Simulation summary

Ba3 Na1 O6 Sb1 in R-3c, neutral Sb vacancy, 44-atom simulation cell, with respect to the elemental phases by MACE-MPA-0+D3(BJ) (machine-learned potential) -> E_form 11.7 eV
Fe1 In3 Pt12 in P4/mmm, neutral Fe on the Pt site (site 4 of 5), 32-atom simulation cell, with respect to the elemental phases by PET-OMat-S (machine-learned potential) -> E_form 0.1 eV
Co1 Pd1 Ti4 in P4/mmm, neutral Co vacancy, 24-atom simulation cell, with respect to the elemental phases by DFT (PBEsol) -> E_form 1.8 eV
NaSrAs in F-43m, neutral Na vacancy, 24-atom cell, from the pure elements by r2SCAN meta-GGA -> E_form 2.2 eV
Co4 Ir1 Zr1 in F-43m, neutral Ir vacancy, 24-atom simulation cell, with respect to the elemental phases by r2SCAN meta-GGA -> E_form 3.0 eV
cesium manganese chloride (CsMnCl3) in Pm-3m, neutral Cl on the Mn site, 30-atom simulation cell, with respect to the elemental phases by DFT-LDA (remark: doubtful: it includes the strain energy of another functional's geometry) -> E_form 2.0 eV
As3 Ge1 Te3 Y8 in R-3m, neutral interstitial N atom, 30-atom simulation cell, with respect to the elemental phases by PET-OMAD-S (machine-learned potential) -> E_form -2.2 eV
Cd8S7Se in P3m1, neutral S vacancy (site 5 of 7), 48-atom cell, from the pure elements by DFT (PBEsol) (remark: doubtful: two programs disagree under PBEsol) -> E_form 2.7 eV
Cd1 Pb1 Se1 Te1 in R3m, neutral Se on the Pb site, 28-atom simulation cell, with respect to the elemental phases by r2SCAN meta-GGA (remark: doubtful: it includes the strain energy of another functional's geometry) -> E_form 2.2 eV
Ag2 Al7 La2 Sr1 in C2/m, neutral Al vacancy (6-fold site), 36-atom simulation cell, with respect to the elemental phases by r2SCAN meta-GGA -> E_form 2.1 eV
B2 Cr1 O6 Zn1 in R-3, neutral Cr vacancy, 40-atom simulation cell, with respect to the elemental phases by r2SCAN+rVV10 (remark: doubtful: it includes the strain energy of another functional's geometry) -> E_form 11.8 eV
Au4 Pd1 Sr1 in P-6m2, neutral Pd on the Au site (8-fold site), 36-atom simulation cell, with respect to the elemental phases by PET-OMat-S (machine-learned potential) -> E_form -0.2 eV
Au1 K3 Sn4 in Pmmn, neutral Au vacancy, 32-atom simulation cell, with respect to the elemental phases by DFT (PBEsol) -> E_form 1.3 eV
La2 Pd3 Zn6 in P31m, neutral La vacancy, 33-atom simulation cell, with respect to the elemental phases by DFT (PBEsol) -> E_form 3.6 eV
Ge3 Hf1 La2 Rh4 in P-4m2, neutral Rh vacancy (site 1 of 3), 30-atom simulation cell, with respect to the elemental phases by PET-OMat-S (machine-learned potential) -> E_form 2.0 eV
La6 O12 Ta1 in R-3, neutral interstitial H atom, 38-atom simulation cell, with respect to the elemental phases by HSE06 hybrid DFT (remark: doubtful: it includes the strain energy of another functional's geometry) -> E_form -3.0 eV
Ga1 Mg1 Ni1 Sr1 in R3m, neutral Ni on the Mg site, 32-atom simulation cell, with respect to the elemental phases by DFT (PBEsol) -> E_form 0.2 eV
In4Al3As7 in Imm2, neutral In vacancy (site 1 of 2), 28-atom cell, from the pure elements by DFT-LDA (remark: doubtful: it includes the strain energy of another functional's geometry) -> E_form 3.6 eV
Hf4ZrS8Te2 in P3m1, neutral S vacancy (site 4 of 8), 45-atom cell, from the pure elements by r2SCAN+D3(BJ) -> E_form 4.6 eV
Ti6 V7 in R-3m, neutral Ti vacancy (15-fold site), supercell of 52 atoms, under vanadium-rich conditions by DFT (PBEsol) -> E_form 3.4 eV
HfSn3S4Se4 in P3m1, neutral Sn vacancy (site 1 of 3), 36-atom cell, from the pure elements by rev-vdW-DF2 -> E_form 2.0 eV
P1 S4 V1 in P-1, neutral vanadium vacancy, 36-atom simulation cell, with respect to the elemental phases by rVV10 -> E_form 4.4 eV
Mg1 S1 Se3 Zn3 in Cm, neutral Mg vacancy, 32-atom simulation cell, with respect to the elemental phases by WC (remark: doubtful: it includes the strain energy of another functional's geometry) -> E_form 4.9 eV
Al5 As3 In1 P3 in P3m1, neutral P vacancy (site 2 of 3), 36-atom simulation cell, with respect to the elemental phases by r2SCAN meta-GGA -> E_form 1.9 eV
lithium orthotantalate (Li3TaO4) in C2/m, neutral Ta vacancy, 48-atom simulation cell, with respect to the elemental phases by mBEEF (remark: doubtful: it includes the strain energy of another functional's geometry) -> E_form 16.1 eV
K1 La1 O6 Ti2 in C2/m, neutral O vacancy (2-fold site), 30-atom simulation cell, with respect to the elemental phases by MACE-MPA-0 (machine-learned potential) -> E_form 5.8 eV
Ni1 Rh1 Sc1 Y1 in F-43m, neutral Rh on the Y site, 32-atom simulation cell, with respect to the elemental phases by HSE06 hybrid DFT (remark: doubtful: it includes the strain energy of another functional's geometry) -> E_form 1.1 eV
hexagonal Ge2Bi2Te5 in P-3m1, neutral interstitial Li atom, 36-atom simulation cell, with respect to the elemental phases by rev-vdW-DF2 -> E_form -0.8 eV
As2 Se1 Te2, neutral Te on the Se site in a sheet, 60-atom simulation cell, with respect to the elemental phases by DFT (PBEsol) -> E_form 0.4 eV
Au1 N1 Pt1 Sr2 in P4/mmm, neutral Sr vacancy, 30-atom simulation cell, with respect to the elemental phases by r2SCAN meta-GGA -> E_form 2.6 eV
dipotassium diselenide (KSe) in P-62m, neutral Se vacancy (site 1 of 2), supercell of 36 atoms, under potassium-rich conditions by DFT (PBEsol) -> E_form -1.1 eV
Co3 Mo2 Ru3 in Amm2, neutral Mo vacancy (site 1 of 2), 32-atom simulation cell, with respect to the elemental phases by SevenNet-0 (machine-learned potential) -> E_form 2.5 eV